First-principles data

Crystal & Symmetry & Method & Result \\
\hline
Li3AgSe2 & Ibam & r²SCAN & m$_{h}$* (∥ c) 0.48 m_0; hole effective mass along the a axis 0.93 m_0; b-axis hole mass m$_{h}$,b 0.97 m_0 \\
TlCuMnCl$_{6}$ & C2 & r²SCAN+U+rVV10 & hole effective mass m$_{h}$* at 17° to the [10−1] axis 0.60 m_0; b-axis hole mass m$_{h}$,b 1.3 m_0; hole effective mass m$_{h}$* at 18° to the [101] axis 6.2 m_0 \\